DFT results

## PtNiSi in F-43m, at 10 GPa
AM05 results
V/N: 13.6 Å³ per atom